Crystal, System, Theory, Remark, Result
amorphous MoO3 with 4.1 OH per nm² (a model of molybdenum's native oxide), "bis(ethylcyclopentadienyl)ruthenium adsorbed on a full inhibitor layer of butylphosphonic acid (bound by BuPO3H2 + OH* → PC4H10O3* + H2O; 3.4 per nm²), less one molecule per cell,, 1.46 nm² cell", transition-state theory on optB88-vdW//r2SCAN+rVV10, "not checked against measurements; may be too low, as electrons probably enter the slab's coarsely sampled conduction band; one patch of a glass that a learned potential made; the reference layer relaxed to a lower form; with estimated vibrations", "Arrhenius activation energy of molecular desorption at 250 °C 1.27 eV; lg(k_des/s⁻¹), molecular desorption, T = 150 °C 3.1; lg(k_des/s⁻¹), molecular desorption, T = 250 °C 6.0; lg(k_des/s⁻¹), molecular desorption, T = 350 °C 8.0"
amorphous SiO2 with 4.1 OH per nm², "reaction [C4H12NSi]* + CoCp(CO)2 → [C4H12NSi]Co(C5H5)(CO)* + CO (CoCp(CO)2 = dicarbonyl(cyclopentadienyl)cobalt) at a full inhibitor layer of bis(dimethylamino)dimethylsilane (bound by SiMe2(NMe2)2 + H* → SiC4H12N* + C2H7N; 2.1 per nm²), 1.45 nm² cell", optB88-vdW//r2SCAN+rVV10, not checked against measurements; one patch of a glass that a learned potential made; the slab has a lower form, "TS energy relative to separated reactants 1.31 eV; ETS − EIS, with the adsorbed state as initial state (IS) 2.16 eV; ΔE_rxn (separated reactants → adsorbed products) 1.21 eV; E(separated products) − E(separated reactants) 1.43 eV"
hydroxylated monoclinic HfO₂(-111) surface with 2.3 terminal and 2.3 bridging OH groups per nm², "tricarbonyl(trimethylenemethane)ruthenium adsorbed on a full inhibitor layer of (dimethylamino)trimethylsilane (bound by SiMe3(NMe2) + H* → SiC3H9* + C2H7N; 3.1 per nm²), less one molecule per cell,, 1.31 nm² surface unit cell", ωB97M-V//r2SCAN+rVV10, not checked against measurements; the reference layer relaxed to a lower form, molecular ΔE_ads (negative for binding) -0.71 eV
bare TiN(100) surface, "reaction Y(MeCp)3 → Y(MeCp)2* + MeCp* (Y(MeCp)3 = tris(methylcyclopentadienyl)yttrium) at a full inhibitor layer of butanethiol (bound by BuSH → C4H9S* + ½ H2; 5.6 per nm²), 1.78 nm² surface unit cell", optB88-vdW//r2SCAN+rVV10, "not checked against measurements; a structure isn't fully relaxed; a surface atom is drawn up, over an unknown barrier; from a constrained structure, not a true saddle; its electronic state is in doubt; the reference layer relaxed to a lower form", "TS energy relative to separated reactants 7.46 eV; ETS − EIS, with the adsorbed state as initial state (IS) 8.22 eV; change in transition-state energy on inhibition, inhibited minus uninhibited, most favourable site on each surface 8.16 eV"
bare Cu(111), "reaction Ru(EtCp)(NC4H4) → Ru(EtCp)* + NC4H4* (Ru(EtCp)(NC4H4) = (ethylcyclopentadienyl)(pyrrolyl)ruthenium) at a full inhibitor layer of aniline (bound by aniline → C6H6N* + ½ H2; 5.4 per nm²), less one molecule per cell,, 1.48 nm² cell", r2SCAN+rVV10, "not checked against measurements; a higher saddle may lie on the way; a surface atom is drawn up, over an unknown barrier; from a constrained structure, not a true saddle", "TS energy relative to separated reactants 2.26 eV; ETS − EIS, with the adsorbed state as initial state (IS) 2.86 eV; change in transition-state energy on inhibition, inhibited minus uninhibited, most favourable site on each surface 2.53 eV"
bare C54-phase TiSi₂(001), "reaction C4H9S* + H2 → BuSH + H* at a full inhibitor layer of butanethiol (bound by BuSH → C4H9S* + H*; 5.1 per nm²), 1.57 nm² surface unit cell", rev-vdW-DF2//r2SCAN+rVV10, r2SCAN+rVV10 missed its lab check on layers' densities and losses; the slab has a lower form, ΔE_rxn (separated reactants → adsorbed products) 0.43 eV; E(separated products) − E(separated reactants) 1.86 eV; energy required to desorb the gaseous product 1.42 eV
bare NiAl(110) surface, "tetrakis(ethylmethylamido)hafnium adsorbed, surface cell area 0.92 nm², p = 10 Pa", transition-state theory on rev-vdW-DF2//r2SCAN+rVV10, not checked against measurements; crowded by its periodic images, "log10(equilibrium coverage) of the molecularly adsorbed species at 250 °C, as a fraction of sites and with reactions neglected -1.4"
"amorphous WO₃ surface bearing 4.1 OH groups per square nanometer, a model of the native oxide on W metal", "reaction O-H* + MoCl5 → O-MoCl4* + HCl at a full inhibitor layer of ethanol (bound by EtOH + OH* → C2H5O* + H2O; 3.4 per nm²), less one molecule per cell,, 1.46 nm² surface unit cell", r2SCAN+rVV10, "not checked against measurements; a lower path may exist; from a constrained structure, not a true saddle; one patch of a glass that a learned potential made; the products lie above the transition state", "TS energy relative to separated reactants 0.03 eV; change in transition-state energy on inhibition, inhibited minus uninhibited, most favourable site on each surface 0.24 eV"
a-Al₂O₃ slab with 7.2 surface OH per nm², "reaction O-H* + AsH3 → O-AsH2* + H2 (with that O pulled off the surface in the product's settled form, so that the unit has no bond to the surface), 1.11 nm² surface unit cell", r2SCAN+rVV10, "a product has no bond to the surface, and might desorb; includes a surface proton's move; one patch of a glass that a learned potential made; the slab has a lower form", "r(As–O) for the bond formed, product structure 1.88 Å"
bare Mo(110) surface, "reaction Si(OH)(OtBu)3 → Si(OtBu)3* + OH* (Si(OH)(OtBu)3 = tris(tert-butoxy)(hydroxy)silane) at a full inhibitor layer of butanethiol (bound by BuSH → C4H9S* + ½ H2; 5.9 per nm²), less one molecule per cell,, surface cell area 1.54 nm², p = 10 Pa", transition-state theory on r2SCAN+rVV10, "not checked against measurements; a structure isn't fully relaxed; a surface atom is drawn up, over an unknown barrier; from a constrained structure, not a true saddle; with estimated vibrations", "Arrhenius activation energy at 250 °C, relative to the adsorbed state 7.52 eV; base-10 logarithm of the Arrhenius A factor for reaction from the adsorbed precursor state in s⁻¹ at 250 °C 12.2; decadic logarithm of the rate coefficient in s⁻¹ for reaction out of the adsorbed state at 250 °C -60.3; base-10 logarithm of the reactive sticking coefficient, 250 °C -73.7"
"bare TaN(100) (cubic, distorted)", "reaction HfCp(OMe)3 → C8H13HfO3* + H* (by C-H scission, with the H going to the surface's N; HfCp(OMe)3 = (cyclopentadienyl)trimethoxohafnium), surface cell area 1.54 nm², p = 10 Pa", transition-state theory on r2SCAN+rVV10, "this method missed its lab check on sticking probabilities; a structure isn't fully relaxed; the ideal slab's distortion is peculiar to this cell; the product can fall back, so it assumes a further step that takes 1 s", "log10 of the net turnover frequency in s⁻¹ at 150 °C, neglecting competing reactions -6.9; log10 of the net turnover frequency in s⁻¹ at 250 °C, neglecting competing reactions -5.7; log10 of the net turnover frequency in s⁻¹ at 350 °C, neglecting competing reactions -4.9; log10 of the net turnover frequency in s⁻¹ at 450 °C, neglecting competing reactions -4.3"
bare W(110) surface, "reaction C5H14NSi* → CH2* + C4H12NSi* at a full inhibitor layer of (dimethylamino)trimethylsilane (bound by SiMe3(NMe2) → SiC5H14N* + ½ H2; 2.0 per nm²), 1.48 nm² surface unit cell", transition-state theory on rev-vdW-DF2//r2SCAN+rVV10, r2SCAN+rVV10 missed its lab check on layers' densities and losses; with estimated vibrations, "Arrhenius Ea,fwd at 250 °C 0.17 eV; lg(k_forward/s⁻¹) at 250 °C 10.9; log10(r_fwd / s⁻¹) per site at 250 °C, reverse reaction neglected 10.9"